First-principles data

RPBE-D3//r2SCAN+rVV10 predicts that PhSH adsorbed on amorphous SiO2 with 2.1 OSiMe3 and 2.1 OH per nm² (not dissociated, surface concentration 0.69E14 cm-2) (remark: not checked against measurements; one small patch, and a learned potential made the glass) has an energy of adsorption, negative when adsorption is favorable of -0.56 eV.

r2SCAN+rVV10 gives GaEt3 adsorbed on hydroxylated monoclinic HfO2(-111), with 2.3 terminal OH and 2.3 bridging OH per nm² (coverage 0.76 per nm², intact) (remark: not checked against measurements) an energy of adsorption, negative when adsorption is favorable of -1.61 eV.

rev-vdW-DF2 gives GaMe3 adsorbed on Ru(0001), with a full layer of H in fcc hollows (not dissociated, surface concentration 0.99E14 cm-2) (remark: not checked against measurements) an energy of adsorption, negative when adsorption is favorable of -0.48 eV.

RPBE-D3//r2SCAN+rVV10 gives atomic F adsorbed on hydroxylated α-Al2O3(0001), with 5.1 terminal OH and 5.1 bridging OH per nm² (areal density of adsorbates: 0.73 nm⁻²) (remark: not checked against measurements; the gap nearly closes, so it's sensitive to the cell and method; a bond of the surface opens) an energy of adsorption, negative when adsorption is favorable of -2.76 eV and an adsorption energy with respect to 1/2 F$_2$(g) of -1.78 eV.

rev-vdW-DF2//r2SCAN+rVV10 predicts that SiH$_2$Cl$_2$ on Si(100)-(2×1) bearing an OH–H pair on every dimer in the same-side (non-alternating) arrangement along the row (not dissociated, surface concentration 0.85E14 cm-2) (remark: not checked against measurements) has an energy of adsorption, negative when adsorption is favorable of -0.45 eV.

rev-vdW-DF2 predicts that Ta(NtBu)(NEt2)3 adsorbed on TiN(111), with a full layer of NH in the places of the next N (not dissociated, surface concentration 0.68E14 cm-2) (remark: not checked against measurements; an idealized termination) has an energy of adsorption, negative when adsorption is favorable of -0.97 eV.